Computed values

gas-phase reaction SiHBr3 → SiBr3 + H by a collision-limit estimate on PBE0-D3(BJ) (remark: not checked against measurements) => log10(k∞,max/s⁻¹) at 200 °C -21.5, log10(k∞,max/s⁻¹) at 300 °C -14.8, log10(k∞,max/s⁻¹) at 400 °C -10.1
gas-phase reaction GaMe(NMe2)2 → GaMe(NMe2) + NMe2 by a collision-limit estimate on ωB97M-V//PBE0-D3(BJ) (remark: not checked against measurements) => log10(k∞,max/s⁻¹) at 200 °C -14.9, log10(k∞,max/s⁻¹) at 300 °C -8.9, log10(k∞,max/s⁻¹) at 400 °C -4.7
gas-phase reaction GaMe2(iPr-amd) → GaMe2 + iPr-amd, iPr-amd: N,N'-diisopropylacetamidinato by a collision-limit estimate on CCSD(T)//PBE0-D3(BJ) (remark: not checked against measurements) => log10(k∞,max/s⁻¹) at 200 °C -26.8, log10(k∞,max/s⁻¹) at 300 °C -18.5, log10(k∞,max/s⁻¹) at 400 °C -12.8
gas-phase reaction [Al(OMe)3]2 → 2 Al(OMe)3 by a collision-limit estimate on PBE0-D3(BJ) (remark: not checked against measurements) => log10(k∞,max/s⁻¹) at 200 °C -9.6, log10(k∞,max/s⁻¹) at 300 °C -4.5, log10(k∞,max/s⁻¹) at 400 °C -1.0
the gas-phase reaction Ni(CO)3(PF3) → Ni(CO)2(PF3) + CO by a collision-limit estimate on PBE0-D3(BJ) (remark: not checked against measurements) => log10(k∞,max/s⁻¹) at 200 °C 4.9, log10(k∞,max/s⁻¹) at 300 °C 7.3, log10(k∞,max/s⁻¹) at 400 °C 9.0
gas-phase reaction Zr(NMe2) → Zr + NMe2 by a collision-limit estimate on CCSD(T)//PBE0-D3(BJ) (remark: not checked against measurements; a ground state's spin is unsure; spin-orbit coupling is treated only roughly) => log10(k∞,max/s⁻¹) at 200 °C -21.2, log10(k∞,max/s⁻¹) at 300 °C -14.6, log10(k∞,max/s⁻¹) at 400 °C -9.9
gas-phase reaction ZnCl(NH2) → ZnCl + NH2 by a collision-limit estimate on ωB97M(2)//PBE0-D3(BJ) (remark: not checked against measurements) => log10(k∞,max/s⁻¹) at 200 °C -21.0, log10(k∞,max/s⁻¹) at 300 °C -14.3, log10(k∞,max/s⁻¹) at 400 °C -9.6
gas-phase reaction Ta(NEt)F3 → Ta(NEt)F2 + F by a collision-limit estimate on ωB97M(2)//PBE0-D3(BJ) (remark: not checked against measurements) => log10(k∞,max/s⁻¹) at 200 °C -50.8, log10(k∞,max/s⁻¹) at 300 °C -38.9, log10(k∞,max/s⁻¹) at 400 °C -30.5
gas-phase reaction Zn(hfac)2 → Zn(hfac) + hfac, hfac: hexafluoroacetylacetonato by a collision-limit estimate on ωB97M(2)//PBE0-D3(BJ) (remark: not checked against measurements) => log10(k∞,max/s⁻¹) at 200 °C -26.8, log10(k∞,max/s⁻¹) at 300 °C -18.3, log10(k∞,max/s⁻¹) at 400 °C -12.3
gas-phase reaction GeH4 → GeH3 + H by a collision-limit estimate on PBE0-D3(BJ) (remark: not checked against measurements) => log10(k∞,max/s⁻¹) at 200 °C -20.4, log10(k∞,max/s⁻¹) at 300 °C -13.8, log10(k∞,max/s⁻¹) at 400 °C -9.2
gas-phase reaction ZnMe(OtBu) → ZnMe + OtBu by a collision-limit estimate on ωB97M(2)//PBE0-D3(BJ) (remark: not checked against measurements) => log10(k∞,max/s⁻¹) at 200 °C -24.3, log10(k∞,max/s⁻¹) at 300 °C -16.8, log10(k∞,max/s⁻¹) at 400 °C -11.6
gas-phase reaction [Au(Me-amd)]2 → 2 Au(Me-amd), Me-amd: N,N'-dimethylacetamidinato by a collision-limit estimate on CCSD(T)//PBE0-D3(BJ) (remark: not checked against measurements) => log10(k∞,max/s⁻¹) at 200 °C -31.5, log10(k∞,max/s⁻¹) at 300 °C -22.3, log10(k∞,max/s⁻¹) at 400 °C -15.8
gas-phase reaction Rh(EtCp)(C2H4)2 → Rh(C2H4)2 + EtCp by a collision-limit estimate on ωB97M(2)//PBE0-D3(BJ) (remark: not checked against measurements; far from the other functionals) => log10(k∞,max/s⁻¹) at 200 °C -21.7, log10(k∞,max/s⁻¹) at 300 °C -14.3, log10(k∞,max/s⁻¹) at 400 °C -9.1
gas-phase reaction Fe(cod)(CO)3 → Fe(cod)(CO)2 + CO, cod: 1,5-cyclooctadiene by a collision-limit estimate on CCSD(T)//PBE0-D3(BJ) (remark: not checked against measurements) => log10(k∞,max/s⁻¹) at 200 °C 2.9, log10(k∞,max/s⁻¹) at 300 °C 5.7, log10(k∞,max/s⁻¹) at 400 °C 7.6
gas-phase reaction HfCp2(NH2)2 → HfCp2(NH2) + NH2 by a collision-limit estimate on ωB97M(2)//PBE0-D3(BJ) (remark: not checked against measurements) => log10(k∞,max/s⁻¹) at 200 °C -22.2, log10(k∞,max/s⁻¹) at 300 °C -15.3, log10(k∞,max/s⁻¹) at 400 °C -10.4
the gas-phase reaction NiCl2 → NiCl + Cl by a collision-limit estimate on PBE0-D3(BJ) (remark: not checked against measurements) => log10(k∞,max/s⁻¹) at 200 °C -25.0, log10(k∞,max/s⁻¹) at 300 °C -17.7, log10(k∞,max/s⁻¹) at 400 °C -12.6